Computed values

compound & space group & case & functional & remark & substitution energy [eV] \\
\hline
In2Si2O7 & Fd-3m & As substituting for O (4-fold site), 1 in 28 & r2SCAN+D3(BJ) & - & 9.68 \\
tetragonal Ta₄AlSi & I422 & tungsten-on-tantalum substitution (W_Ta), 1-in-16 replacement & DFT (PBEsol) & - & 0.61 \\
triclinic Tl₂GeSe₃ & P1̄ & boron-on-germanium substitution (B_Ge), 1-in-6 replacement & PET-OMat-S (machine-learned potential) & - & 1.09 \\
hexagonal Nb₃CN₂ & P6̄m2 & oxygen-on-nitrogen substitution (O_N) (site 2 of 3), 1-in-16 replacement & DFT (PBEsol) & - & -1.66 \\
LiAgGa2Se4 & I-4 & Te substituting for Se, 1 in 20 & HSE06 hybrid DFT & doubtful: it includes the strain energy of another functional's geometry & 0.58 \\
tetragonal Sc₂Rh₅CuB₂ & P4/mbm & lithium-on-copper substitution (Li_Cu), 1-in-4 replacement & r2SCAN+rVV10 & - & -0.18 \\
Mg3CdSe4 & P-43m & P substituting for Se, 1 in 16 & MACE-MPA-0 (machine-learned potential) & - & 1.74 \\
X1-lutetium monosilicate & - & nickel-on-silicon substitution (Ni_Si), 1-in-4 replacement & r2SCAN+rVV10 & - & 8.32 \\
rhombohedral Ba₂LaTaO₆ & R3̄ & palladium-on-tantalum substitution (Pd_Ta), 1-in-4 replacement & r2SCAN meta-GGA & - & 10.86 \\
1T'-tantalum(IV) telluride & - & phosphorus-on-tellurium substitution (P_Te) (site 2 of 3), 1-in-18 replacement & rVV10 & doubtful: the cells may differ in a second way, such as a distortion that only some of them made, so their differences needn't come from the stated change & 0.20 \\
purple plague (gold dialuminide) & Fm3̄m & titanium-on-gold substitution (Ti_Au), 1-in-8 replacement & MACE-MPA-0 (machine-learned potential) & doubtful & 2.88 \\
monoclinic ordered SnS₀.₇₅Se₀.₅Te₀.₇₅ & Cm & antimony-on-tin substitution (Sb_Sn) (next to 3 S, 2 Se and 1 Te), 1-in-8 replacement & DFT (PBEsol) & - & 0.69 \\
4H-ZnS & P63mc & Ge substituting for S (site 1 of 2), 1 in 16 & HSE06 hybrid DFT & doubtful: it includes the strain energy of another functional's geometry & 4.69 \\
HfZrAsP & P-3m1 & Ta substituting for Hf, 1 in 8 & MS-PBEl & doubtful: it includes the strain energy of another functional's geometry & 1.47 \\
monoclinic Rb₂BaO₂ & C2/m & sodium-on-barium substitution (Na_Ba), 1-in-7 replacement & HSE06 hybrid DFT & doubtful: it includes the strain energy of another functional's geometry & 4.61 \\
cubic Ta₃Al₂C & P4₁32 & molybdenum-on-tantalum substitution (Mo_Ta), 1-in-12 replacement & PET-OMAD-S (machine-learned potential) & - & 0.48 \\